{"formula": "orthorhombic In₄AuEu(0 1 0) surface", "sg": "#63", "case": "a half-occupied layer of In termination above In", "xc": "r²SCAN", "workfunction [eV]": 4.14}
{"formula": "half-Heusler TiRhSb", "sg": "F-43m", "case": "(100) surface, ending in Rh over TiSb", "xc": "r²SCAN", "workfunction [eV]": 3.84}
{"formula": "TbZn", "sg": "Pm-3m", "case": "(111) surface, ending in Zn over Tb", "xc": "r²SCAN", "workfunction [eV]": 3.71}
{"formula": "trigonal Pt₂MgCaSi₂(101̄1) surface", "sg": "#164", "case": "a half-occupied layer of Mg termination above Pt", "xc": "r²SCAN", "workfunction [eV]": 3.82}
{"formula": "tetragonal Ru₂NbMg(1 0 1) surface", "sg": "#123", "case": "Mg termination above Ru", "xc": "r²SCAN", "workfunction [eV]": 3.84}
{"formula": "eta-Cu₂Ti₄O(1 0 0) surface", "case": "a half-occupied layer of Ti₂O₂ termination above 2 Cu", "xc": "r²SCAN", "workfunction [eV]": 3.65}
{"formula": "YScAl4", "sg": "F-43m", "case": "(111) surface, ending in Sc over Al", "xc": "r²SCAN", "workfunction [eV]": 3.67}
{"formula": "AgCuHgGeTe4", "sg": "I-4", "case": "(001) surface, ending in 2 Te over AgCu", "xc": "r2SCAN+rVV10", "workfunction [eV]": 5.24}
{"formula": "hexagonal GaNiZr(101̄0) surface", "sg": "#189", "case": "Ga termination above Ni", "xc": "r²SCAN", "workfunction [eV]": 4.74}
{"formula": "Zr2Ti2N3", "sg": "C2/m", "case": "(100) surface, ending in Zr over Ti", "xc": "r²SCAN", "workfunction [eV]": 4.54}
{"formula": "C15 Laves phase Ir₂Ce(1 0 0) surface", "case": "Ce termination above 2 Ir", "xc": "r²SCAN", "workfunction [eV]": 2.88}
{"formula": "orthorhombic Zn₃Tb(1 0 0) surface", "sg": "#62", "case": "Zn termination above Zn", "xc": "r²SCAN", "workfunction [eV]": 3.99}
{"formula": "orthorhombic FeHo₃B₇(0 0 1) surface", "sg": "#63", "case": "B termination above B and HoFeB", "xc": "r²SCAN", "workfunction [eV]": 4.21}
{"formula": "trigonal Ni₇Co₂(101̄1) surface", "sg": "#162", "case": "a half-occupied layer of Ni termination above CoNi₂", "xc": "r²SCAN", "workfunction [eV]": 4.66}
{"formula": "CoGe", "sg": "Pnma", "case": "(001) surface, ending in Ge over Co", "xc": "r²SCAN", "workfunction [eV]": 4.67}
{"formula": "tetragonal Sn₂ZnBeAs₄(1 0 1) surface", "sg": "#82", "case": "a half-occupied layer of Zn termination above As", "xc": "r²SCAN", "workfunction [eV]": 4.88}